With DFT-r2SCAN, we obtain for a slab model of the (110) surface of PbSnS2 (about 12 Å thick ({100} on the underlying cubic axes)) an electron affinity of 3.00 eV.

With DFT-PBEsol, we obtain for a tetragonal MnCuKS2(100) slab in #119 (3.9 Å film) an electron affinity of 3.05 eV.

Calculations on a trigonal AlIn2P2As(11-20) slab in #156 (4.2 Å film) with r2SCAN+D3(BJ) yield an electron affinity of 3.57 eV.

With DFT-PBEsol, we obtain for a beta-trisilicon tetranitride(0001) slab (4.4 Å film) an electron affinity of 4.69 eV. In experiments on Si3N4 (amorphous), the electron affinity is 2 eV.

With DFT-PBE, we obtain for an orthorhombic Hg5Se2Te3(100) slab in #44 (6.9 Å film) an electron affinity of 4.43 eV.

With PBE0@PBE, we obtain for a rhombohedral AlGaSb2(11-20) slab in #160 (4.4 Å film) an electron affinity of 3.25 eV.

With DFT-PBEsol, we obtain for the (101) surface of NaInTe2 in I4/mcm (5.4 Å film) an electron affinity of 3.08 eV.

With HSE06@PBE, we obtain for a sheet of Bi3SbSe2Te4 in Pm (2 layers) (remark: doubtful) an electron affinity of 4.29 eV.

With DFT-PBEsol, we obtain for a 2D form of Mo3Te5Se (remark: doubtful) an electron affinity of 3.63 eV.

With DFT-PBE, we obtain for the (100) surface of monoclinic Y2O3 in C2/m (18.2 Å film) an electron affinity of 1.18 eV. When Y2O3 (Ia-3) is measured, the electron affinity is 1.84 eV.

With PBE+D3, we obtain for the (001) surface of KF in Fm-3m (10.8 Å film) an electron affinity of 0.63 eV.

Calculations on an ilmenite-type sodium metaniobate(10-11) slab in #148 (17.7 Å film) with DFT-PBE yield an electron affinity of 2.39 eV.

Calculations on a 2D form of monoclinic BiSbTe3 in #12 (2 layers) with PBE+D3 yield an electron affinity of 4.27 eV.

With PBE+D3(BJ), we obtain for a zinc-blende gallium monoarsenide(110) slab (18.3 Å film) an electron affinity of 4.26 eV. As measured, the (110) surface of GaAs (F-43m) has an electron affinity of 4.07 eV (single crystal, (110) face, photoelectric threshold minus gap).

Calculations on the (11-20) surface of Ga2AlAsSb2 in P3m1 (8.5 Å film) with SCAN yield an electron affinity of 4.00 eV.

Calculations on a CuPt-ordered Ga2PAs(11-20) slab in #160 (5.9 Å film) with PBE0@PBE yield an electron affinity of 4.37 eV.